Computed values

Calculations on the first intermediate in the cleavage of the Si–O bond of the SiO2 cluster model Si(OH)3-OSi(OH)3 by H3PO4 in aqueous solution (1 further explicit water, etchant at 1 mol/L, associative path; at this point: adduct) with ωB97M-V/SMD//B3LYP-D4 yield a Si-O Wiberg bond order (bond to the leaving group) of 0.68, an intrinsic atomic orbital charge on the central Si of 1.90 e and an intrinsic atomic orbital charge on the leaving O of -1.02 e.
With ωB97M-V/SMD//B3LYP-D4, we obtain for the intermediate in the aqueous cleavage of the Si-O bond of Si(OH)3-OPO(OH)2 (a cluster model of phosphosilicate glass) by F⁻ with NH4⁺ (3 further explicit waters, etchant at 1 mol/L, its parts already together, associative path; at this point: adduct) a Si-O Wiberg bond order (bond to the leaving group) of 0.48, an intrinsic atomic orbital charge on the central Si of 1.92 e, an intrinsic atomic orbital charge on the leaving O of -0.99 e and a Si-F Wiberg bond order (new bond) of 0.50.
Calculations on the second transition state in the aqueous cleavage of the Si-O bond of Si(OH)3-OPO(OH)2 (a cluster model of phosphosilicate glass) by OH⁻ with N(CH3)4⁺ (3 further explicit waters, etchant at 1 mol/L, its parts already together, associative path; at this point: Si-O breaks) with ωB97M-V/SMD//B3LYP-D4 yield a Si-O Wiberg bond order (bond to the leaving group) of 0.25, an intrinsic atomic orbital charge on the central Si of 1.88 e and an intrinsic atomic orbital charge on the leaving O of -1.05 e.
With ωB97M-V/SMD//B3LYP-D4, we obtain for the first transition state in the aqueous cleavage of the Si-O bond of Si(OH)2-O in the ring Si(OH)2O(SiH2O)4 (a cluster model of SiO2) by HF2⁻ with NH4⁺ (3 further explicit waters, etchant at 1 mol/L, its parts already together, associative path; at this point: Si-F forms) a Si-O Wiberg bond order (bond to the leaving group) of 0.67, an intrinsic atomic orbital charge on the central Si of 1.90 e, an intrinsic atomic orbital charge on the leaving O of -1.02 e and a Si-F Wiberg bond order (forming bond) of 0.21.
Calculations on the second saddle point along the reaction path for Si–O bond rupture by H3PO4 in water-solvated Si(OSiH3)F2-OSiH3 (cluster model for SiO2) (1 further explicit water, etchant at 1 mol/L, associative path; at this point: Si-O breaks and H transfer) with ωB97M-V/SMD//B3LYP-D4 yield a Si-O Wiberg bond order (bond to the leaving group) of 0.45, an intrinsic atomic orbital charge on the central Si of 1.99 e and an intrinsic atomic orbital charge on the leaving O of -0.92 e.
With ωB97M-V/SMD//B3LYP-D4, we obtain for the second transition state in the aqueous cleavage of the Si-O bond of Si(OH)3-OC2H5 (a cluster model of deposited SiO2) by HF with H3O⁺ (3 further explicit waters, etchant at 1 mol/L, its parts already together, associative path; at this point: Si-O breaks) a Si-O Wiberg bond order (bond to the leaving group) of 0.10, an intrinsic atomic orbital charge on the central Si of 2.00 e and an intrinsic atomic orbital charge on the leaving O of -0.61 e.
Calculations on the third transition state in the aqueous cleavage of the Si-O bond of SiF3-OAl(OH)3⁻ (a cluster model of a silicate of Al) by F⁻ (3 further explicit waters, etchant at 1 mol/L, associative path; at this point: 2 H transfers) with ωB97M-V/SMD//B3LYP-D4 (remark: continuum solvation is poor at so high a charge) yield a Si-O Wiberg bond order (bond to the leaving group) of 0.54, an intrinsic atomic orbital charge on the central Si of 1.97 e and an intrinsic atomic orbital charge on the leaving O of -0.96 e.
Calculations on the second transition state in the aqueous cleavage of the Si-O bond of Si(OSiH3)(OH)2-OSiH3 (a cluster model of SiO2) by HF2⁻ (4 further explicit waters, etchant at 1 mol/L, associative path; at this point: H transfer) with ωB97M-V/SMD//B3LYP-D4 yield a Si-O Wiberg bond order (bond to the leaving group) of 0.42, an intrinsic atomic orbital charge on the central Si of 1.91 e and an intrinsic atomic orbital charge on the leaving O of -0.92 e.
Calculations on the second intermediate in the aqueous cleavage of the Si-O bond of Si(OH)-O at a corner of the cube Si8O12, whose other corners bear H (a cluster model of SiO2) by acid hydrolysis with H3O⁺ (3 further explicit waters, etchant at 1 mol/L, associative path; at this point: adduct) with ωB97M-V/SMD//B3LYP-D4 yield a Si-O Wiberg bond order (bond to the leaving group) of 0.37, an intrinsic atomic orbital charge on the central Si of 1.90 e and an intrinsic atomic orbital charge on the leaving O of -0.84 e.
Calculations on the first transition structure for H3O⁺-assisted scission of the Si-O bond of Si(OSiH3)2(OH)-OH, a molecular model of SiO2, by H3PO4 in water (3 further explicit waters, etchant at 1 mol/L, its parts already together, associative path; at this point: Si-O forms) with ωB97M-V/SMD//B3LYP-D4 yield a Si-O Wiberg bond order (bond to the leaving group) of 0.72, an intrinsic atomic orbital charge on the central Si of 1.90 e, an intrinsic atomic orbital charge on the leaving O of -0.88 e and a Si-O Wiberg bond order (forming bond) of 0.28.
Calculations on the intermediate in the aqueous cleavage of the Si-C bond of SiF3-CH3 (a cluster model of a low-k organosilicate) by H3PO4 (3 further explicit waters, etchant at 1 mol/L, associative path; at this point: adduct) with ωB97M-V/SMD//B3LYP-D4 yield a Si-O Wiberg bond order (new bond) of 0.42.
With ωB97M-V/SMD//B3LYP-D4, we obtain for the first transition state in the aqueous cleavage of the Si-O bond of Si(OH)3-OH by water (helped by ethylenediamine) (3 further explicit waters, etchant at 1 mol/L, associative path; at this point: Si-O forms and H transfer) a Si-O Wiberg bond order (bond to the leaving group) of 0.73, an intrinsic atomic orbital charge on the central Si of 1.87 e, an intrinsic atomic orbital charge on the leaving O of -0.93 e and a Si-O Wiberg bond order (forming bond) of 0.34.
With ωB97M-V/SMD//B3LYP-D4, we obtain for the intermediate that forms as HF cleaves the Si–O bond of an aqueous SiH(GeH3)2-OH cluster representing SiGe (3 further explicit waters, etchant at 1 mol/L, associative path; at this point: adduct) a Si-O Wiberg bond order (bond to the leaving group) of 0.64, an intrinsic atomic orbital charge on the central Si of 1.00 e, an intrinsic atomic orbital charge on the leaving O of -0.84 e and a Si-F Wiberg bond order (new bond) of 0.38.
Calculations on the third transition state in the aqueous cleavage of the Si-O bond of Si(OSiH3)3-OSiH3 (a cluster model of SiO2) by HF with HCl (3 further explicit waters, etchant at 1 mol/L, its parts already together, associative path; at this point: Si-O breaks) with ωB97M-V/SMD//B3LYP-D4 yield a Si-O Wiberg bond order (bond to the leaving group) of 0.23, an intrinsic atomic orbital charge on the central Si of 1.93 e and an intrinsic atomic orbital charge on the leaving O of -0.85 e.
Calculations on the intermediate in the aqueous cleavage of the Si-O bond of Si(OH)2-O in the ring Si(OH)2O(SiH2O)3 (a cluster model of SiO2) by F⁻ with NH4⁺ (3 further explicit waters, etchant at 1 mol/L, its parts already together, associative path; at this point: adduct) with ωB97M-V/SMD//B3LYP-D4 yield a Si-O Wiberg bond order (bond to the leaving group) of 0.65, an intrinsic atomic orbital charge on the central Si of 1.89 e, an intrinsic atomic orbital charge on the leaving O of -1.02 e and a Si-F Wiberg bond order (new bond) of 0.44.
Calculations on the intermediate in the aqueous cleavage of the Si-O bond of Si(OH)2-O in the ring Si(OH)2O(SiH2O) (a cluster model of strained SiO2) by H2F3⁻ (3 further explicit waters, etchant at 1 mol/L, associative path; at this point: adduct) with ωB97M-V/SMD//B3LYP-D4 yield a Si-O Wiberg bond order (bond to the leaving group) of 0.46, an intrinsic atomic orbital charge on the central Si of 1.91 e, an intrinsic atomic orbital charge on the leaving O of -1.02 e and a Si-F Wiberg bond order (new bond) of 0.52.
With ωB97M-V/SMD//B3LYP-D4, we obtain for the first intermediate in the aqueous cleavage of the Si-O bond of Si(OH)F2-OSiH3 (a cluster model of SiO2) by OH⁻ (4 further explicit waters, etchant at 1 mol/L, associative path; at this point: adduct) a Si-O Wiberg bond order (bond to the leaving group) of 0.67, an intrinsic atomic orbital charge on the central Si of 1.96 e and an intrinsic atomic orbital charge on the leaving O of -1.03 e.
With ωB97M-V/SMD//B3LYP-D4, we obtain for the intermediate that forms as H3PO4 cleaves the Si–O bond of an aqueous Si(OH)2F-OSi(OH)3 cluster representing SiO2 (2 further explicit waters, etchant at 1 mol/L, associative path; at this point: adduct) a Si-O Wiberg bond order (bond to the leaving group) of 0.65, an intrinsic atomic orbital charge on the central Si of 1.94 e and an intrinsic atomic orbital charge on the leaving O of -1.02 e.
Calculations on the intermediate species in Si–O bond rupture through attack of OH⁻ on Si(OSiH3)(OH)2-OSiH3 (a molecular model of SiO2) in aqueous medium (6 further explicit waters, etchant at 1 mol/L, associative path; at this point: adduct) with ωB97M-V/SMD//B3LYP-D4 yield a Si-O Wiberg bond order (bond to the leaving group) of 0.51, an intrinsic atomic orbital charge on the central Si of 1.85 e and an intrinsic atomic orbital charge on the leaving O of -1.01 e.
Calculations on the third intermediate in the aqueous cleavage of the Si-O bond of Si(NH2)(OH)2-OSiH3 (a cluster model of silicon oxynitride) by H3PO4 with H3O⁺ (3 further explicit waters, etchant at 1 mol/L, its parts already together, associative path; at this point: adduct) with ωB97M-V/SMD//B3LYP-D4 yield a Si-O Wiberg bond order (bond to the leaving group) of 0.62, an intrinsic atomic orbital charge on the central Si of 1.81 e and an intrinsic atomic orbital charge on the leaving O of -1.03 e.
Calculations on the first transition state in the aqueous cleavage of the Si-O bond of Si(OSiH3)3-OH (a cluster model of SiO2) by water (helped by acetic acid) (3 further explicit waters, etchant at 1 mol/L, associative path; at this point: Si-O forms) with ωB97M-V/SMD//B3LYP-D4 yield a Si-O Wiberg bond order (bond to the leaving group) of 0.69, an intrinsic atomic orbital charge on the central Si of 1.89 e, an intrinsic atomic orbital charge on the leaving O of -0.85 e and a Si-O Wiberg bond order (forming bond) of 0.23.
With ωB97M-V/SMD//B3LYP-D4, we obtain for the first transition state in the aqueous cleavage of the Si-O bond of Si(OH)3-OSi(OSiH3)3 (a cluster model of SiO2) by acid hydrolysis with H3O⁺ (3 further explicit waters, etchant at 1 mol/L, associative path; at this point: Si-O forms and H transfer) a Si-O Wiberg bond order (bond to the leaving group) of 0.45, an intrinsic atomic orbital charge on the central Si of 1.88 e, an intrinsic atomic orbital charge on the leaving O of -0.88 e and a Si-O Wiberg bond order (forming bond) of 0.36.
With ωB97M-V/SMD//B3LYP-D4, we obtain for the first intermediate in the aqueous cleavage of the Si-O bond of Si(OH)F2-OH by HF2⁻ with NH4⁺ (3 further explicit waters, etchant at 1 mol/L, its parts already together, associative path; at this point: adduct) a Si-O Wiberg bond order (bond to the leaving group) of 0.68, an intrinsic atomic orbital charge on the central Si of 2.01 e and an intrinsic atomic orbital charge on the leaving O of -0.89 e.
Calculations on the first intermediate in the aqueous cleavage of the Si-O bond of SiF-O at a corner of the prism Si6O9, on the edge between its two triangles, whose other corners bear H (a cluster model of SiO2) by water (3 further explicit waters, in pure water, associative path; at this point: adduct) with ωB97M-V/SMD//B3LYP-D4 yield a Si-O Wiberg bond order (bond to the leaving group) of 0.66, an intrinsic atomic orbital charge on the central Si of 1.94 e and an intrinsic atomic orbital charge on the leaving O of -1.01 e.
With ωB97M-V/SMD//B3LYP-D4, we obtain for the intermediate in the aqueous cleavage of the Si-O bond of Si(OSiH3)2(CH3)-OSiH3 (a cluster model of a low-k organosilicate) by HF2⁻ with NH4⁺ (3 further explicit waters, etchant at 1 mol/L, its parts already together, associative path; at this point: adduct) a Si-O Wiberg bond order (bond to the leaving group) of 0.51.
Calculations on the first intermediate in the aqueous cleavage of the Si-O bond of Si(OH)3-OSi(OSiH3)3 (a cluster model of SiO2) by water (3 further explicit waters, in pure water, associative path; at this point: adduct) with ωB97M-V/SMD//B3LYP-D4 yield a Si-O Wiberg bond order (bond to the leaving group) of 0.59, an intrinsic atomic orbital charge on the central Si of 1.88 e and an intrinsic atomic orbital charge on the leaving O of -1.03 e.
With ωB97M-V/SMD//B3LYP-D4, we obtain for the first transition state in the aqueous cleavage of the Si-O bond of SiF-O at a corner of the cube Si8O12, whose other corners bear H (a cluster model of SiO2) by water (helped by H3PO4) (3 further explicit waters, etchant at 1 mol/L, associative path; at this point: Si-O forms and H transfer) a Si-O Wiberg bond order (bond to the leaving group) of 0.66, an intrinsic atomic orbital charge on the central Si of 1.93 e, an intrinsic atomic orbital charge on the leaving O of -1.01 e and a Si-O Wiberg bond order (forming bond) of 0.46.
With ωB97M-V/SMD//B3LYP-D4, we obtain for intermediate 2 of the aqueous Si(OH)3-OSiH3 + H3PO4 reaction (Si-O bond breaking, cluster model of SiO2) (2 further explicit waters, etchant at 1 mol/L, associative path; at this point: adduct) (remark: a structure keeps a stray imaginary mode) a Si-O Wiberg bond order (bond to the leaving group) of 0.35, an intrinsic atomic orbital charge on the central Si of 1.89 e and an intrinsic atomic orbital charge on the leaving O of -0.84 e.
With ωB97M-V/SMD//B3LYP-D4, we obtain for the second intermediate in the aqueous cleavage of the Si-O bond of SiF-O at a corner of the cube Si8O12, whose other corners bear H (a cluster model of SiO2) by HF2⁻ (3 further explicit waters, etchant at 1 mol/L, associative path; at this point: adduct) a Si-O Wiberg bond order (bond to the leaving group) of 0.47, an intrinsic atomic orbital charge on the central Si of 1.91 e and an intrinsic atomic orbital charge on the leaving O of -0.97 e.
Calculations on the sixth transition state in the aqueous cleavage of the Si-O bond of Si(NH2)2(OH)-OSiH3 (a cluster model of silicon oxynitride) by H3PO4 with H3O⁺ (3 further explicit waters, etchant at 1 mol/L, its parts already together, associative path; at this point: H transfer) with ωB97M-V/SMD//B3LYP-D4 yield a Si-O Wiberg bond order (bond to the leaving group) of 0.57, an intrinsic atomic orbital charge on the central Si of 1.79 e and an intrinsic atomic orbital charge on the leaving O of -1.01 e.
Calculations on the first transition state in the aqueous cleavage of the Si-O bond of Si(CH3)(OH)2-OSiH3 (a cluster model of a low-k organosilicate) by OH⁻ (no further explicit waters, etchant at 1 mol/L, associative path; at this point: Si-O forms) with ωB97M-V/SMD//B3LYP-D4 yield a Si-O Wiberg bond order (bond to the leaving group) of 0.64, an intrinsic atomic orbital charge on the central Si of 1.80 e, an intrinsic atomic orbital charge on the leaving O of -1.03 e and a Si-O Wiberg bond order (forming bond) of 0.20.
With ωB97M-V/SMD//B3LYP-D4, we obtain for the intermediate in the aqueous cleavage of the Si-O bond of Si(OH)2-O in the ring Si(OH)2O(SiH2O)4 (a cluster model of SiO2) by water (helped by NH3) (3 further explicit waters, etchant at 1 mol/L, associative path; at this point: adduct) a Si-O Wiberg bond order (bond to the leaving group) of 0.50, an intrinsic atomic orbital charge on the central Si of 1.85 e and an intrinsic atomic orbital charge on the leaving O of -1.01 e.